Calculated properties

[r2SCAN meta-GGA] cubic RaCaRh2H6 (Fm-3m): D_calc = 7.04 g/cm^3, energy relative to the most stable decomposition products = 125 meV atom⁻¹, cohesive energy of the solid = 3.30 eV per atom, N(EF) = 0.20 per eV per atom
[r²SCAN with independent particles and HSE06's gap] Ba2AgPS (P63/mmc), gap: HSE06, wavelength: 589, thickness: 500: independent-particle electronic dielectric constant = 7.38
[r2SCAN meta-GGA] half-Heusler HfIrSb (F-43m): high-frequency dielectric constant ε∞ (r2SCAN) = 14.17
[r2SCAN meta-GGA] monoclinic CsRbSc2O4 (Pm): magnetic moment per atom = 0.00 μB/atom
[r²SCAN+rVV10] fluorite-type europium(II) chloride: D_calc = 4.52 g/cm^3, energy relative to the most stable decomposition products = 24 meV atom⁻¹, cohesive energy of the solid = 4.49 eV per atom [experiment: EuCl2 (Pnma): density 4.89 g/cm³]
[r2SCAN meta-GGA] cubic ScNiSn (F-43m): ρph(300 K) along the best-conducting direction (r2SCAN) = 38.18 micro-ohm cm, resistivity anisotropy ρ_max/ρ_min (r2SCAN) = 1, phonon-limited electrical resistivity at 77 K from the Ziman formula = 5.77 micro-ohm cm, phonon-limited (1/ρ)(dρ/dT) at room temperature from r2SCAN = 0.36 % per K, r2SCAN Drude scattering time τ at room temperature = 7.4 fs, unscreened plasma frequency ωp from the r²SCAN functional = 4.15 eV
[DFT (PBEsol)] rhombohedral Ca2YNbO6 (R3): magnetic moment per atom = 0.00 μB/atom
[derived from HSE06 and from r²SCAN's bands with HSE06's correction to the gap (with spin-orbit coupling)] Li2HgSnTe4 (I-4), temperature: 300, carriers: electrons, doping: 19: computed Eg (with SOC) = 1.49 eV
[r2SCAN meta-GGA] BaSnO2 (C2/c): CBM effective mass = 0.58 m_e
[r2SCAN meta-GGA] KMgAsO3 (P213): atomic volume = 15.0 A^3/atom
[r²SCAN, of the electrons alone, at long wavelengths] trigonal BaCd2P2 (P-3m1): birefringence = 0.144, refractive index = 3.180
[r2SCAN meta-GGA] orthorhombic NaIOF2 (Cmc21): high-frequency dielectric constant ε∞ (r2SCAN) = 2.94
[r²SCAN+rVV10] Li3SbS3 (R3c): enthalpy of formation = -1.09 eV per atom
[r2SCAN meta-GGA] Na3PO2S2 (Pnma): magnetic moment per atom = 0.00 μB/atom
[r²SCAN+U] rhombohedral Ni2CoTeO6 (R3): magnetic moment per atom = 0.00 μB/atom
[r2SCAN meta-GGA] tetragonal YCuO2 (P4/nmm): atomic volume = 12.5 A^3/atom
[HSE06 hybrid DFT] orthorhombic cesium metaarsenite (P212121): computed bandgap = 4.57 eV
[r2SCAN meta-GGA] La3Si6N11 (P4bm): magnetic moment per atom = 0.00 μB/atom
[r2SCAN meta-GGA] W2ReFe2 (R-3m): vF (rms) = 4.42 10⁵ m/s, majority-spin plasma frequency squared minus minority-spin plasma frequency squared = -11.3 eV²
[r2SCAN meta-GGA] orthorhombic NaZnWN3 (Cmme): enthalpy of formation = -0.39 eV per atom
[r2SCAN meta-GGA] rhombohedral BaSn3S4 (R3m): high-frequency dielectric constant ε∞ (r2SCAN) = 7.97
[r²SCAN+rVV10] TlCu2S2 (I4/mmm): second-largest principal plasma energy ħω_p as a fraction of the largest = 1
[r2SCAN meta-GGA] orthorhombic Y2MgRu2 (Immm): width of the photon-energy interval showing hyperbolic behaviour = 0.00 eV, C* value in CIELAB colour space = 5, perceptual lightness L* = 77, CIE a* = 4, colour coordinate b* = -2, smallest eigenvalue of the plasma frequency tensor = 2.90 eV
[r2SCAN meta-GGA] rhombohedral mercuric hexafluorosilicate (R-3) (remark: without LO-TO splitting): highest Γ-point phonon frequency = 697 1/cm